Calculated properties

one O atom on free-standing graphene with a six-atom hole (one ring) whose 6 rim atoms are replaced by O | RPBE-D3(0) on r2SCAN+rVV10 geometries (remark: r2SCAN+rVV10 missed the one such barrier measured; the top is that of leaving the landing site, not of the opening itself; assumes that the spin changes freely; changing places with one of the sheet's atoms may be far easier; partly strain, at r2SCAN+rVV10's lattice constant) | penetration barrier through the sheet from the landing site 3.04 eV